First-principles data

Within DD-r²SCAN, Feᵢ in m-HfO₂ (total spin moment of 4 μB in the +2 charge state and 3 μB in the +1 charge state) (remark: such values missed their lab check) is found to have an energy released on relaxing charge state +2 from the equilibrium geometry of charge state +1 to its own of 0.98 eV, a S_HR in charge state +2, from the geometry of charge state +1 of 22, a 1D effective phonon energy ħΩ, charge +2, +2/+1 CCD of 37 meV, an energy released on relaxing charge state +1 from the equilibrium geometry of charge state +2 to its own of 0.95 eV, a S_HR in charge state +1, from the geometry of charge state +2 of 22 and a 1D effective phonon energy ħΩ, charge +1, +2/+1 CCD of 35 meV.
The Fᵢ–Al_Si pair in 4H-SiC (hexagonal Si site, spin moment 1 μB in charge state -1 and 0 μB in charge state -2) was studied in HSE (remark: one charge is never the lowest (negative U); the pair isn't bound at some charges; from an extrapolated curve; such values missed their lab check), where its energy released on relaxing charge state -1 from the equilibrium geometry of charge state -2 to its own equals 0.66 eV and its S_HR in charge state -1, from the geometry of charge state -2 equals 17.
Within DD-r²SCAN, the C_O–As_Si pair in alpha-quartz SiO₂ (#154) (total spin moment of 1 μB in the +2 charge state and 0 μB in the +1 charge state) (remark: it has rearranged away from the named sites; the same atoms are lower as another defect; such values missed their lab check) is found to have an energy released on relaxing charge state +2 from the equilibrium geometry of charge state +1 to its own of 1.34 eV, a S_HR in charge state +2, from the geometry of charge state +1 of 37, a 1D effective phonon energy ħΩ, charge +2, +2/+1 CCD of 30 meV, an energy released on relaxing charge state +1 from the equilibrium geometry of charge state +2 to its own of 1.66 eV, a S_HR in charge state +1, from the geometry of charge state +2 of 38 and a 1D effective phonon energy ħΩ, charge +1, +2/+1 CCD of 38 meV.
The Siᵢ–Ge_Si pair in Si (total spin moment of 0 μB in the +2 charge state and 1 μB in the +1 charge state) was studied in r²SCAN (remark: one charge is never the lowest (negative U); from an extrapolated curve; such values missed their lab check), where its energy released on relaxing charge state +1 from the equilibrium geometry of charge state +2 to its own equals 0.17 eV and its S_HR in charge state +1, from the geometry of charge state +2 equals 9.6.